HSE06+D3(BJ) gives a 2D form of PuI3 (Cmcm) (thickness 1 layer) (remark: doubtful) a calculated band gap of 2.11 eV.
HISS predicts that a CdSn5Se6(010) slab (C2/m) (thickness t = 18.8 Å) has a calculated band gap of 0.43 eV.
DFT-LDA predicts that an Al2TeSe4(101) slab (I4/m) (thickness t = 9.7 Å) has a calculated band gap of 1.41 eV.
r2SCAN meta-GGA predicts that CoNi3B4 (Cm) has a calculated band gap of 0.00 eV.
vdW-DF2 gives a Ge3Se2Te(010) slab (P21/m) (thickness t = 10.1 Å) a calculated band gap of 0.46 eV.
HSE06 hybrid DFT predicts that HgZnTe2 (Pna21) has a calculated band gap of 1.00 eV.
PBEsol+DMFT gives a MnFeGa(110) slab (I4mm) (thickness t = 7.3 Å) a calculated band gap of 0.00 eV.
r2SCAN meta-GGA gives SrSbS2I (P21/m) a calculated band gap of 2.09 eV.
r²SCAN+D3(BJ) gives a layered hexagonal MgMoN2(11-20) slab (thickness t = 5.8 Å) a calculated band gap of 0.00 eV.
HSE06 hybrid DFT predicts that a Cs2MoO2S2(001) slab (C2/c) (thickness t = 4.4 Å) has a calculated band gap of 3.65 eV.
r2SCAN meta-GGA predicts that the (001) surface of ScZr8 (I4/mmm) (4.4 Å film) has a calculated band gap of 0.00 eV.
Experimentally, bulk CuBiS2 (Pnma) has a band gap of 1.65 eV (approximate value). HSEsol gives a CuBiS2(11-20) slab (R-3m) (thickness t = 10.4 Å) a calculated band gap of 1.28 eV.
GAM predicts that a ZrCuGa(010) slab (Pnma) (thickness t = 4.1 Å) has a calculated band gap of 0.00 eV.
r2SCAN meta-GGA predicts that BeMg2ZnS4 (C2) has a calculated band gap of 3.85 eV.
In the lab, bulk LuCu2Si2 (I4/mmm) shows a band gap of 0 eV (a metal, no gap). HSE06 hybrid DFT gives a LuCu2Si2(100) slab (I4/mmm) (thickness t = 5.8 Å) a calculated band gap of 0.00 eV.
r2SCAN meta-GGA predicts that a LaAgZn2(001) slab (Pnma) (thickness t = 5.1 Å) has a calculated band gap of 0.00 eV.